DFT results

When a titanium dopant on an yttrium site (site 2 of 2) in CaY2ZrO6 [R3, #146] (1 out of 8) is calculated with optB88-vdW, the calculated widest gap near the Fermi level is 3.241 eV and the calculated gap between filled and empty levels is 0.245 eV.

When a lithium dopant on a silicon site in zircon-type ZrSiO4 (1 out of 6) is calculated with DFT-PBEsol, the calculated widest gap near the Fermi level is 4.324 eV and the calculated gap between filled and empty levels is 0.000 eV. Measurements on undoped ZrSiO4 (body-centred tetragonal, I41/amd) find a band gap of 6.5 eV (approximate).